chlorine incorporated in place of oxygen in an amorphous InGaZnO4 network quenched at 270 kelvin per picosecond, averaged over sites
functional: DD-PBE0
remark: a learned potential made the glass; not checked against measurements; the sites that gave a value needn't be typical
reaction energy for filling the oxygen vacancy with ½Cl2 (charge state 0 → +1, Fermi level at the CBM, negative if favorable): -1.40 eV
reaction energy for filling the oxygen vacancy with ½Cl2 (charge state +2 → +1, Fermi level at the CBM, negative if favorable): -2.40 eV